An ordered monolayer of the phosphonic acid C11H23O3P (R-PO(OH)2 → RPO3H* + ½ H2, R = undec-10-enyl) on bare Ni(111) (3.21 molecules per nm², 1 per cell) was studied in rev-vdW-DF2 (remark: not checked against measurements; uncertain by about 0.2 μB), where its adsorption-induced change in the spin magnetic moment of the ferromagnetic slab equals 0.3 μB per molecule.